DFT results

[hybrid DFT (HSE06)] HfAs2Se2 (space group R-3m) (remark: without spin-orbit coupling): theoretical E_g = 0.08 eV
[G0W0 with the Wannier-Mott model (from r2SCAN)] SrHg3Ti4O12 (space group Im-3) (remark: with the binding by the Wannier-Mott model): theoretical G0W0+BSE optical gap = 3.10 eV, lowest direct exciton energy (G0W0+BSE) = 3.10 eV
[HSE06, with r2SCAN's spin-orbit correction] SrGe2O5 (space group P-1), wavelength: 193, thickness: 2000, diameter: 80, bias: 5, gap: HSE06, bands: semilocal: theoretical photodiode band gap = 4.34 eV
[r2SCAN+rVV10] Si2As11 (space group P2/m): volume per atom = 23.6 A^3/atom
[DFT (r2SCAN)] Cu2CdZnTe4 (space group Pmn2_1): modulus of elasticity in shear = 12 GPa, E = 32 GPa
[SCAN] ordered Be2Ge0.5Si0.5 (space group Cmmm): volume per atom = 14.7 A^3/atom
[DFT (r2SCAN)] Ta3GaC (space group Cmcm): formation energy from the elements = -0.56 eV atom⁻¹
[Boltzmann equation in r2SCAN+U, with Al's mass set to 96] AlMoO3 (space group R3c), temperature: 300, mass of: Al, mass: 96.0: average phonon linewidth-to-frequency ratio at 300 K from the r2SCAN+U Boltzmann transport equation with the mass of one element modified = 1.62 %, off-diagonal fraction of the phonon thermal conductivity at 300 K in an r2SCAN+U BTE calculation with the mass of one atomic species changed = 2.96 %, τ_4ph⁻¹/τ_tot⁻¹ of heat-carrying modes (300 K, BTE, r²SCAN+U, modified mass for one element) = 6.4 %, mean free path Λ_50 at which the normalised cumulative κ_lat reaches 0.5 (r²SCAN+U BTE, one element's mass modified, T = 300 K) = 58.3 nm
[r2SCAN+rVV10] Sr3NbO5 (space group P4/mmm) (remark: the magnetic order is undecided): total magnetic moment per atom = 0.00 Bohr magnetons per atom
[DFT (r2SCAN)] Zr3Mo2Ge3 (space group P6_3/mcm): theoretical E_g = 0.00 eV
[DFT (r2SCAN)] Rb4NbInP4 (space group I222), temperature: 300: largest eigenvalue of κ_lat (r2SCAN, phonon BTE, T = 300 K) = 1.87 W m⁻¹ K⁻¹, lattice contribution to the thermal conductivity at 300 K (directional average, single isotope per element, r2SCAN + BTE) = 1.04 W m⁻¹ K⁻¹, r2SCAN BTE 4ph share of heat-carrying phonon scattering at T = 300 K = 11.0 %, r2SCAN BTE mean free path Λ_50 at 50% thermal conductivity accumulation at 300 K = 15.3 nm, κ_L along a at 300 K (BTE, r2SCAN) = 0.76 W m⁻¹ K⁻¹, κ_lat,b (300 K, BTE, r2SCAN) = 0.49 W m⁻¹ K⁻¹
[DFT-PBEsol] Al7Ge2Si5Se6 (space group P3m1): formation energy from the elements = -0.36 eV atom⁻¹